Simulation summary

Formula; Space group; Case; Theory; Remark; Result
Al; #225; freestanding 1.15-nm-thick (111)-oriented thin film, thickness: 5 atomic layers, top-side adsorbate: ordered N at 7.3 atoms/nm², temperature: 300 K, transport direction: [1-21]; PBEsol on rescaled r2SCAN geometries; not checked against measurements; "ballistic conductance per width 12.7 G₀/nm; ballistic conductance per cross-sectional area 0.848 ×10¹⁵ S/m²; ratio to the bulk's ballistic conductance per area 0.566; ratio to the bulk's conductivity (at the same constant relaxation time) 0.336; ratio to the clean film's ballistic conductance (along the same crystal direction) 0.600"
CuAl2; #140; freestanding 2.9-nm-thick (100)-oriented thin film, 29 atomic planes, both surfaces truncated at the Al plane 1.09 Å above the next Al plane, current in the [010] direction at 300 K; RPBE on rescaled r2SCAN geometries; not checked against measurements; "ballistic conductance per width (Fermi level shifted by -0.2 eV) 28.4 G₀/nm; ballistic conductance per width (Fermi level shifted by -0.1 eV) 29.1 G₀/nm; ballistic conductance per width (Fermi level shifted by +0.1 eV) 27.5 G₀/nm; ballistic conductance per width (Fermi level shifted by +0.2 eV) 28.2 G₀/nm"